Formula	Symmetry	Theory	Result	lab value
Nb(S2)(P2S6)	Cmce	hybrid DFT (HSE06)	calculated smallest valence-to-conduction band separation at the same k-point 2.32 eV; calculated Eg^SOC 2.25 eV	-
scheelite-type H4NO4Re	#88	hybrid DFT (HSE06)	calculated smallest valence-to-conduction band separation at the same k-point 5.73 eV; calculated Eg^SOC 5.69 eV; calculated smallest direct gap including spin–orbit coupling (SOC) 5.69 eV	-
rhombohedral N3ScW	#161	hybrid DFT (HSE06)	calculated smallest valence-to-conduction band separation at the same k-point 2.52 eV; calculated Eg^SOC 2.34 eV; calculated smallest direct gap including spin–orbit coupling (SOC) 2.38 eV	-
hexagonal PbSe	#194	hybrid DFT (HSE06)	calculated smallest valence-to-conduction band separation at the same k-point 1.62 eV; calculated Eg^SOC 0.73 eV; calculated smallest direct gap including spin–orbit coupling (SOC) 0.73 eV	PbSe (Fm-3m): band gap = 0.28 eV (300 K, direct); PbSe (rocksalt, Fm-3m): smallest direct gap = 0.29 eV (300 K)
monoclinic C6H4Cl2N2O	#15	hybrid DFT (HSE06)	calculated smallest valence-to-conduction band separation at the same k-point 4.09 eV; calculated Eg^SOC 3.84 eV	-
monoclinic Cl3CoCu	#12	hybrid DFT (HSE06)	calculated smallest valence-to-conduction band separation at the same k-point 2.76 eV	-
orthorhombic Br7Ta3	#64	hybrid DFT (HSE06)	calculated smallest valence-to-conduction band separation at the same k-point 1.73 eV; calculated Eg^SOC 1.65 eV; calculated smallest direct gap including spin–orbit coupling (SOC) 1.67 eV	-
LaPd2H3	Cc	hybrid DFT (HSE06)	calculated smallest valence-to-conduction band separation at the same k-point 1.54 eV; calculated Eg^SOC 1.42 eV	-